compound & system & theory & remark & result \\
\hline
a-SiO₂ with a surface OH coverage of 4.1 per nm² & reaction O-[C5H13O2Si]* + HfCl4 → O-HfCl3* + [C5H13O2Si]Cl at a full inhibitor layer of trimethoxy(propyl)silane (bound by Si(nPr)(OMe)3 + H* → SiC5H13O2* + CH4O; 2.8 per nm²), less one molecule per cell,, 1.45 nm² supercell & ωB97M-V//r2SCAN+rVV10 & not checked against measurements; an unconfirmed saddle; one patch of a glass that a learned potential made; the slab has a lower form & energy of the transition state with respect to the separated reactants 0.62 eV; reaction barrier from the adsorbed state 1.99 eV \\
InGaZnO₄ in a low-density amorphous state at 5.53 g/cm³ & O atom (bonded to 1 In and 2 Ga; 2.80 Å from the defect) at interstitial H (charge +1; as a hydroxyl; nearest metals In at 2.6 Å, In at 2.6 Å, In at 2.7 Å, Ga at 2.8 Å and Ga at 2.8 Å) & HSE06 on r2SCAN geometries & such values missed their lab check; a learned potential made the glass; includes a lasting rearrangement of the glass & nuclear quadrupole coupling constant C_Q of ¹⁷O 6.36 MHz \\